DFT results

InGaZnO4 in the amorphous phase, Ga atom (neighbours O at 1.83, 1.85, 1.86 and 1.87 Å; nearest metal Zn at 3.08 Å; 2.39 Å from the defect) at interstitial H (charge 0; as H on metal; nearest metals Zn at 1.7 Å, Ga at 2.4 Å, In at 2.7 Å, Zn at 2.8 Å and Ga at 2.9 Å) by r2SCAN (remark: a learned potential made the glass; the structure isn't a minimum in HSE06; this method's Ga and In couplings were 30 to 70% too small in two measured radicals; the isotropic part lacks core polarization; this form is never the stable one in HSE06) -> isotropic ⁶⁹Ga hyperfine coupling -40.0 MHz, principal ⁶⁹Ga hyperfine value (smallest in size) -39.2 MHz, principal ⁶⁹Ga hyperfine value (middle in size) -39.4 MHz, principal ⁶⁹Ga hyperfine value (largest in size) -41.4 MHz
amorphous Ga2O3, Ga atom (neighbours O at 1.84, 1.87, 1.91 and 1.93 Å; nearest metal Ga at 2.94 Å; 1.76 Å from the defect) at an O vacancy (charge +1; the missing O was bonded to 3 Ga; nearest metals Ga at 1.7 Å, Ga at 1.8 Å, Ga at 2.1 Å, Ga at 3.1 Å and Ga at 3.1 Å) by LAK on r²SCAN geometries (remark: not checked against measurements; a learned potential made the glass; the isotropic part lacks core polarization; this form is never the stable one in HSE06) -> isotropic ⁶⁹Ga hyperfine coupling 232 MHz, principal ⁶⁹Ga hyperfine value (smallest in size) 219 MHz, principal ⁶⁹Ga hyperfine value (middle in size) 219 MHz, principal ⁶⁹Ga hyperfine value (largest in size) 257 MHz
gallium zinc oxide (amorphous, 5 Ga per 1 Zn), Ga atom (neighbours O at 1.81, 1.87, 1.91 and 1.94 Å; nearest metal Ga at 3.11 Å; 2.3 Å from the defect) at interstitial H (charge 0; as H on metal; nearest metals Ga at 2.0 Å, Ga at 2.1 Å, Ga at 2.3 Å, Ga at 2.5 Å and Ga at 3.0 Å) by HSE06 on r²SCAN geometries (remark: a learned potential made the glass; this method's Ga and In couplings were 30 to 70% too small in two measured radicals; the isotropic part lacks core polarization; this form is never the stable one in HSE06) -> isotropic ⁶⁹Ga hyperfine coupling -71.7 MHz, principal ⁶⁹Ga hyperfine value (smallest in size) -69.2 MHz, principal ⁶⁹Ga hyperfine value (middle in size) -71.3 MHz, principal ⁶⁹Ga hyperfine value (largest in size) -74.6 MHz